(CH3)3CNH2/Mo(111) | r2SCAN+rVV10//rev-vdW-DF2 (remark: the same calculation in rev-vdW-DF2 missed its lab check) | adsorption energy E_ads (negative = bound): -1.53 eV | E_f [CH4(g)/NH3(g)/H2(g) reference]: 1.40 eV
AlH3(N(CH3)3) adsorbed on the Cu(111) surface | r2SCAN+rVV10//rev-vdW-DF2 (remark: the same calculation in rev-vdW-DF2 missed its lab check) | adsorption energy E_ads (negative = bound): -2.00 eV | formation energy taking Al(s), CH4(g), NH3(g) and H2(g) as the reference states: 0.93 eV
He + Y system (two neutral atoms in free space), lowest electronic state found, relative to the separate atoms | scalar-relativistic r2SCAN (remark: not checked against measurements) | energy relative to the separated atoms at R = 3.5 Å: 0.046 eV
gaseous Cd(OH)2, name: dihydroxocadmium | ωB97M-V without VV10//ωB97X-D3(BJ) (remark: not checked against measurements) | mean static electronic polarizability ⟨α⟩: 5.71 Å3
Ti-doped polar orthorhombic HfO2 (Pca2₁) with Ti on 6.25% of cation sites, (111) film at -1% biaxial strain, one quasi-random Hf30Ti2O64 cell | r2SCAN+rVV10 | cell volume per cation: 32.41 Å3 | average polar anion displacement relative to the fluorite structure: 0.294 Å | σ∥ (mean in-plane stress, tensile positive): -4.4 GPa
amorphous SiO2 with 4.1 OH per nm², reaction O-H* + Si(NCO)4 → O-Si(NCO)3* + HNCO, 1.45 nm² cell, gas at 10 Pa | transition-state theory on ωB97M-V//r2SCAN+rVV10 (remark: r2SCAN+rVV10 missed its lab check on sticking probabilities; one patch of a glass that a learned potential made; the adsorbed and transition states count from slightly different forms of the surface; the slab has a lower form) | log10 of the site-normalised net rate (s⁻¹) at 150 °C, parallel reactions not considered: -7.3 | log10 of the site-normalised net rate (s⁻¹) at 250 °C, parallel reactions not considered: -6.7 | log10 of the site-normalised net rate (s⁻¹) at 350 °C, parallel reactions not considered: -6.2 | log10 of the site-normalised net rate (s⁻¹) at 450 °C, parallel reactions not considered: -5.8
2H polytype of WS2 (P63/mmc) with bromine replacing 6.25% of the sulfur (2.3×10²¹ dopant atoms per cm³), bulk layered crystal, periodic array of neutral dopants, at the undoped r2SCAN+rVV10 lattice, no spin-orbit coupling | r2SCAN on r2SCAN+rVV10 geometries (remark: the same calculation in HSE06 missed its lab check; the sampled k-points may miss some valleys) | m*e,opt of the undoped host at matched carrier density with jellium compensation: 0.640 m0 | unscreened plasma frequency of the undoped host with the same number of electrons in a jellium background: 2.23 eV
monoclinic Ga2O3, C(O)–H(i) center, charge 0, spin 1/2, on the O site with 3 Ga at a mean 1.91 Å, about Cs symmetry, nucleus: O with 3 Ga at 1.83 to 1.97 Å, 3.03 Å from the atom with the most spin, mean of 2 alike | r2SCAN on HSE06 geometries (remark: this charge is never the stable one; in a test radical the isotropic part was over 25% off the all-electron value) | a_iso(¹⁷O): -20.9 MHz | anisotropic ¹⁷O hyperfine coupling constant b (A∥ = a + 2b): -7.76 MHz